Computed values

PET-MAD (a learned potential) predicts that oxygen on a monolayer of Ni on Cu on Ni(111) at +3.5% strain has an E$_{ads}$(O) at 1/4 ML of -3.93 eV, a differential O adsorption energy from 1/4 to 1/2 ML of -2.96 eV, an energy of adsorption of additional oxygen from 1/2 up to 1 monolayer coverage of -1.28 eV and a frequency of the oxygen vibration normal to the surface at 1/4 ML coverage of 511 cm^-1.